Simulation summary

1. Al5CuMo2 [P4/mmm], neutral Cu_Mo defect (next to 12 Al), 32 atoms per supercell: LAK D(E) averaged from about 0.4 eV below to about 0.4 eV above EF 0.187 states/eV per atom